Computed values

crystal; symmetry; case; theory; remark; result; observed
intermetallic PaAl₄; I4/mmm, no. 139; -; DFT-r2SCAN; -; magnetic moment 0.00 μB per atom; -
SrBi2O6; P-31m; -; DFT-HSE06; -; theoretical energy band gap 2.77 eV; optical gap 2.0 eV (diffuse reflectance)
550 °C-annealed GaAs with a GaP content of 50% and zinc doping of 10^19.25 cm⁻³ (growth conditions: 800 °C, anion share 0.45, 10^−1 bar hydrogen); -; -; HSE (33% exact exchange) defect energies in mass action; in holes, at the solubility limit; log10 of the doping limit per cubic centimeter 19.43; -
ZrO2: monoclinic ZrO2 with 2 C and 1 Y added, and 1 Zr removed, in charge state −1, structure 8b97b2; -; -; our DFT code (PBEsol); -; energy relative to the starting structure -0.16 eV; -
lithium lutetium oxide LiLuO₂; Pnma, no. 62; -; DFT-r2SCAN; -; magnetic moment 0.00 μB per atom; -
ZrPdAu; Cmcm; -; DFT-r2SCAN; -; mean atomic volume 17.9 Å^3/atom; -
CuTe2I; P21/c; -; DFT-HSE06; -; theoretical lowest direct bandgap 1.62 eV; optical gap 1.2 eV (single crystal, 298 K, spectral reflectance)
In1 O4 Sb1; P2₁/c, no. 14; -; DFT-HSE06; -; theoretical lowest direct bandgap 2.81 eV; -
GaAs–6% AlAs solid solution with 10^19 cm⁻³ Zn doping, grown at 900 °C (anion share 0.66); -; -; our DFT code (r²SCAN); in holes, at the solubility limit; log10 of the doping limit per cubic centimeter 20.71; -
Ca2PBr; R-3m; -; DFT-r2SCAN; -; magnetic moment 0.00 μB per atom; -
Li2 O4 S1; I4̄2d, no. 122; element: Li, temperature: 600, vacancies: 2; PET-MAD, by classical dynamics; -; "base-10 logarithm of the lithium ion conductivity (or its upper limit) at 600 K with 2% vacancies on the lithium sublattice from molecular dynamics using a universal machine-learning potential -0.38 S/cm; Arrhenius barrier E_act for Li diffusion at a vacancy fraction of 2% on Li sites, by MD with a universal ML force field 0.59 eV"; -
4H-SiC, doped with 10^17.8 cm⁻³ Al, grown at 2150 °C with anion share 1 and 10^−1 bar of hydrogen, annealed at 1200 °C; -; -; VASP (PBEsol with hybrid band edges); hydrogen from H2 or its compound with the anion, whichever gives it the lower chemical potential; "log10 hole carrier concentration (cm-3) 15.73; acceptor ionisation energy 0.354 eV; log₁₀ of the concentration of compensating charges in cm⁻³ 14.88; dopant supersaturation -1.80 eV"; -
NaAlSi; P4/nmm; (001) surface; DFT-r2SCAN; -; vacuum work function 2.14 eV; -
Cl2 S1 W2; Cmcm, no. 63; -; r²SCAN+rVV10; -; magnetic moment 0.00 μB per atom; -
zirconium palladium germanide ZrPdGe; Pnma, no. 62; (101) facet; r²SCAN+rVV10; -; vacuum work function 3.85 eV; -
chalcopyrite CuGaS₂ (110); -; -; DFT-r2SCAN; -; surface energy per unit area 0.54 J m-2; -